α-cristobalite SiO2(101) with 4.9 single silanols per nm², etch step (*O)3SiH + HF(g) → (*O)2SiHF + *OH (HF breaking the Si-O back bond), 1.63 nm² cell / rev-vdW-DF2//r2SCAN+rVV10 (remark: r2SCAN+rVV10 missed its lab check on barriers) / Ea (from the adsorbed state): 1.40 eV / saddle-point energy relative to the separated-reactant asymptote: 0.76 eV / backward activation energy Ea,b: 0.64 eV
otherwise clean GaAs(001)-β2(2×4), reaction AsH3(g) + CH3* → AsH2* + CH4(g) (exchange with a surface group; the molecule's H atom bonds to the surface group's C atom, and the rest of the molecule stays on the surface) at a surface Ga atom at the trench's edge, a neighbouring As bears H, 2.55 nm² cell / HSE06-D3(BJ)//r2SCAN+rVV10 (remark: not checked against measurements) / Ea from the adsorbed state: 1.42 eV / ΔETS with reactants at infinite separation as reference: 0.58 eV / reverse reaction barrier relative to the adsorbed product state: 1.25 eV
pristine TiN(100), reaction Mo(C6H6)2 → C12H11Mo* + H* (by C-H scission, with the H going to the surface's N), 1.16 nm² cell / RPBE//r2SCAN+rVV10 (remark: r2SCAN+rVV10 missed its lab check on barriers) / activation barrier relative to the adsorbed state: 1.34 eV
amorphous Si3N4 with 4.3 NH2 and 4.3 NH per nm², reaction N-H* + Hf(OtBu)4 → N-Hf(OtBu)3* + tBuOH (Hf(OtBu)4 = tetrakis(tert-butoxo)hafnium) at a full inhibitor layer of acetic acid (bound by AcOH + NH2* → C2H3O2* + NH3; 4.3 per nm²), less one molecule per cell,, 1.16 nm² cell / optB88-vdW//r2SCAN+rVV10 (remark: not checked against measurements; crowded by its periodic images; its edge-sharing tetrahedra may be unusually reactive; one patch of a glass that a learned potential made; the slab has a lower form) / activation barrier relative to the adsorbed state: 2.15 eV